Simulation summary

* InAlAsP (Pmn2_1, #31): PET-OMat-S (machine-learned potential) energy of formation -0.38 eV per atom
* Sn4Ge4Se7Te (Pm, #6): DFT-LDA hole mass (harmonic mean over directions) 0.456 m_e
* MgZnSn2O6 (R3): DFT-LDA hole mass (harmonic mean over directions) 1.945 m_e
* ScIn2Al3N6 (P31m, #157): MACE-MPA-0 (machine-learned potential) energy of formation -0.91 eV per atom
* MgFeO3 (R-3, #148), -1% axial strain in the [0001] direction: DFT-LDA density of states within about 0.2 eV of the Fermi level 0.547 states/eV per atom, spin polarisation near the Fermi level -99.99 %, largest spin moment on one atom 1.656 μB
* AgMg2GaS4 (Pmn21): r²SCAN (remark: doubtful) hole mass (harmonic mean over directions) 1.733 m_e
* K2TaNbO6 (P4mm, #99), uniaxial strain ∥ [100]: +1.5%, transverse dimensions constant: GGA-PBE (remark: doubtful) hole mass (harmonic mean over directions) 1.553 m_e
* Sn3SiGe2 (Imm2), -2% biaxial strain in the (001) plane: GGA-PBE volume 28.7 Å³ per atom